formula  system  functional  remark  mean S-Ru ICOHP (added S bonded to 3 Ru) [eV]  mean S-Ru bond order ICOBI (added S bonded to 3 Ru)
Ru(10-10) + 8.7 S/nm² (adsorbed on the bare surface)  0.92 nm² cell  r2SCAN+rVV10  from a provisional projection; r2SCAN+rVV10's magnetism here may be an artefact  -3.18  0.55